Compound & Case & Functional & Remark & Result \\
\hline
amorphous indium gallium zinc oxide with an atomic ratio of In:Ga:Zn = 2:1:3 & O atom (bonded to 2 In, 1 Ga and 1 Zn; 2.75 Å from the defect) at interstitial H (charge -1; as H on metal; nearest metals In at 1.9 Å, In at 2.5 Å, In at 2.5 Å, Zn at 2.5 Å and Ga at 2.7 Å) & r²SCAN & not checked against measurements; a learned potential made the glass; usually not the lowest form at this charge; without the cell's charged background, about 0.2 eV higher per unit of positive charge; with the core hole its sign may differ & initial-state O 1s binding-energy shift (relative to its element's mean in the defect-free film) -0.10 eV; initial-state O 1s binding-energy shift (relative to the same atom without the defect) -0.22 eV \\
shorted FeCAP made of (001)-oriented Pca21 ZrO₂ and Mo(110) electrodes & 8 cation planes thick, bcc Mo strained to fit the film, abrupt single-domain model, polarization counted from cubic fluorite, with 1/2 H added for each outermost cation at its top interface, polarized away from the top interface & PBEsol on r²SCAN+rVV10 geometries & not checked against measurements & shift of the top interface's electron barrier from the stoichiometric interface's 0.13 eV \\
MeOH adsorbed on bare tetragonal W2N(001), of the β-Mo2N type & molecular adsorption, coverage 0.68 nm⁻² & vdW-DF2 & the surface is metastable, as it has a lower form & shortest bond from adsorbate O to surface W 2.28 Å \\
near-interface N dangling bond back-bonded to two Si for Si₃N₄ on Si(001) & 1.6 Å into the amorphous Si3N4 from interface 1, total charge 0, reaction: N-H → bare N + H in a nearby bond & r²SCAN + transition-state theory with a kT/h prefactor & one path at one site in one model; the bonds that change differ from those named; the products have a lower arrangement; not checked against measurements & log10 of the zero-point-corrected reverse rate per second (at 125 °C) 5.7; log10 of the zero-point-corrected reverse rate per second (at 400 °C) 8.9 \\